Q: What does BLYP give for vanadyl molybdate (VMoO₅) [Cm] (remark: doubtful: it includes the strain energy of another functional's geometry)?
A: The formation energy is -2.2 eV/atom.

Q: What does DFT-LDA give for Hf1 Se3 Te3 Zr2 [Cm] (remark: doubtful: it includes the strain energy of another functional's geometry)?
A: The formation energy is -1.1 eV/atom.

Task: estimate the DFT-LDA result for Ta2ZnBr6 [C2/m] (remark: doubtful: it includes the strain energy of another functional's geometry).
Answer: formation energy -1.0 eV/atom

Task: estimate the r2SCAN+SOC result for SrY4Se5 [C2/m] (remark: doubtful: it includes the strain energy of another functional's geometry).
Answer: formation energy -2.1 eV/atom

Task: estimate the DFT (PBEsol) result for Al3 In1 Mo2 Sc1 [Fmm2].
Answer: formation energy -0.2 eV/atom

Task: estimate the optPBE-vdW result for Al3 Mn1 Ni2 [P4/mmm] (remark: doubtful: it includes the strain energy of another functional's geometry).
Answer: formation energy -0.5 eV/atom

Task: estimate the DFT (PBEsol) result for fluorite-type AuGa₂.
Answer: formation energy -0.3 eV/atom

Q: What does r2SCAN meta-GGA give for ordered Hf₀.₅Ti₁.₅Ru [Amm2]?
A: The formation energy is -0.5 eV/atom.